First-principles data

When the magnesium-vacancy pair (Mg(Hf)–V(O)) in HfO2 (hafnium oxide) (Pca21, no. 29) (ground-state configuration in each charge state) is calculated with DD-r2SCAN (remark: its two charges lie on unlike sites or axes; not checked against measurements), the (−/2−) CTL above the VBM is 5.10 eV, the pressure coefficient of the energy separation from the VBM up to the (-1/-2) level is -7 meV/GPa and the d[E_C − ε(-1/-2)]/dP is 18 meV/GPa.
When Zr6PtSb2 (zirconium platinum antimonide) (P-62m, no. 189) (r2SCAN lattice parameters and atomic positions) is calculated with r2SCAN+SOC + Boltzmann transport with a constant mean free path (remark: the same calculation in r2SCAN missed its lab check; so anisotropic that a polycrystal's value can lie far from the mean), the 295 K Hall concentration (unsigned, from the mean Hall coefficient) is 0.875 ×10²² cm⁻³.
We ran r2SCAN+rVV10 on the reaction Si-H + HF → Si-F + H2 of one molecule with one Si-H bond in a-Si:H (10% H, H12Si108 cell) (at one representative 1.5 Å bond, attacked Si with bond lengths Si–H 1.50 Å and Si–Si 2.30, 2.30 and 2.36 Å, leaving H bonded to 1 Si) (remark: barely checked against measurements; a learned potential made the glass; some cells of the glass have a lower form; probably about 0.2 eV too low, to judge by coupled cluster on molecules) and found that its E(TS) − E(free molecule) − E(empty glass) is 1.19 eV.
When the reaction O-[C3H9Si]* + Ru(EtCp)2 → O-Ru(EtCp)* + [C3H9Si]EtCp (Ru(EtCp)2 = bis(ethylcyclopentadienyl)ruthenium) at a full inhibitor layer of (diethylamino)trimethylsilane (bound by SiMe3(NEt2) + H* → SiC3H9* + C4H11N; 2.8 per nm²), less one molecule per cell, on amorphous SiO2 surface with an OH density of 4.1 nm⁻² (1.45 nm² slab cell, gas phase at 10 Pa) is calculated with transition-state theory on ωB97M-V//r2SCAN+rVV10 (remark: not checked against measurements; a higher saddle may lie on the way; from a constrained structure, not a true saddle; one patch of a glass that a learned potential made; the slab has a lower form; with estimated vibrations), the log10 of the site-normalized net reaction rate in s⁻¹ at 150 °C, with competing channels neglected is -40.9, the log10 of the site-normalized net reaction rate in s⁻¹ at 250 °C, with competing channels neglected is -33.6 and the log10 of the site-normalized net reaction rate in s⁻¹ at 350 °C, with competing channels neglected is -28.7.
When an adsorbed Al atom on the Ca termination of C15 Al2Ca(311) (non-reconstructed surface, lowest-γ termination) is calculated with RPBE + transition-state theory with r2SCAN vibrations (remark: the same calculation in r2SCAN missed its lab check on pure metals' adatoms; this ideal face wouldn't be stable in equilibrium), the log10 of the [0-11]-direction defect diffusion coefficient in cm²/s at 300 °C is -8.1.
We ran CCSD(T)//ωB97X-D3(BJ) on the gas-phase dissociative ionization e⁻ + CpH → Cp⁺ + H + 2 e⁻ (parent molecule: cyclopentadiene) and found that its 0 K thermochemical threshold energy is 11.88 eV.
When a Ga atom (bonded to 3 O at 1.82 to 1.86 Å and 1 N at 1.91 Å; bonded to the added N; 6.6 Å into the amorphous InGa3Zn2O8 from the interface) at an O vacancy with added N (charge 0; spin moment 1 μB; 6.4 Å into the amorphous InGa3Zn2O8 from the interface) in a stack of bilayer of a-HfO2 on top of a-InGa3Zn2O8 is calculated with HSE06 ΔSCF (remark: atoms' shifts narrowly missed their lab check; one small model of the interface; the mean of any spin-split line), the ΔE_B(Ga 2p) relative to the same atom in the defect-free system is -0.20 eV.
When substitutional fluorine on the oxygen site (F(O)) in zircon-type ZrSiO4 (charge +1, atom: O with 1 Si at 1.59 Å and 2 Zr at 2.19 to 2.27 Å, 2.4 Å from the defect) is calculated with HSE06 ΔSCF on r2SCAN geometries (remark: such values missed their lab check), the O 1s core-level shift relative to the perfect crystal is 0.84 eV.
We ran ωB97M-V//ωB97X-D3(BJ) on the GeO + I⁺ + 2e⁻ channel in the electron ionization of gas-phase GeOI (remark: not checked against measurements) and found that its 0 K thermochemical threshold energy is 10.53 eV.
When Co on V's site in V2N (P-31m) (rich limits set by the pure elements or spontaneous vacancies, ignoring other compounds) is calculated with RPBE on r2SCAN geometries (remark: not checked against measurements), the heat of solution of bulk cobalt at the V-rich limit is 1.90 eV and the heat of solution of bulk cobalt at the N-rich limit is 0.63 eV.
We ran HSE06 hybrid DFT on substitutional nitrogen on the oxygen site (N(O)) in tetragonal rutile SnO2 (charge 0, spin 1/2, about C2v symmetry, nucleus: O with 3 Sn at 2.05 to 2.08 Å, 3.21 Å from the atom with the most spin, mean of 2 alike) and found that its ¹⁷O Fermi contact term is 2.28 MHz, its axial component of the ¹⁷O hyperfine tensor, (A∥ − A_iso)/2 is 0.26 MHz, its e²qQ/h for ¹⁷O is 6.46 MHz, its asymmetry parameter of the electric-field-gradient (EFG) tensor is 0.21, its spin density integrated over the atom's Voronoi cell is -0.003 electrons and its site-projected net spin of p character (PAW sphere) is -0.002 electrons.
When adsorbed SiF2CH3 on silicon-terminated MoSi2(10-11) (hexagonal polymorph) is calculated with rev-vdW-DF2 (remark: this method missed its lab check; some starts fell apart, so it may be short-lived), the reaction energy of formation from gaseous CH4, SiH4, HF and H2 is -2.87 eV.